BEEF-vdW run on Y2RhNiAl, (100) film, about 8 Å thick (on the ordered crystal's own axes), with Zn for the outermost Al finished: work function Φ = 3.60 eV
PBEsol run on HfTi4NbN6 (Pm), Pb-for-Ti substitution (Pb_Ti) (site 4 of 4), site fraction 1/8 finished: N(E) within ~0.4 eV of EF = 0.369 states/eV per atom
HSE06 run on Y8GaTe4S3 (R-3m), neutral vacancy on the Y sublattice (V_Y) (3-fold site), 32-atom cell, chemical potentials of the pure elements (remark: doubtful: it includes the strain energy of another functional's geometry) finished: ΔEf = 1.32 eV
r2SCAN run on Li3LaAs2(10-10) (P-3m1), thickness t = 7.5 Å finished: surface energy γ = 1.13 J m-2